Simulation summary

At the r2SCAN ΔSCF on r2SCAN+rVV10 geometries level, a Cl atom (bonded to Hf, and to Zr of the surface; one of 2 alike) of intact adsorbed HfCl4 on bare monoclinic ZrO2(-111) (coverage 0.75 per nm²) (remark: its lab check passed, but had no case like this; partly dissociated, with a bond stretched by over 18%) shows a BE(Cl 2p3/2) relative to E_vac of the surface prior to adsorption (single-line experimental calibration) of 203.55 eV.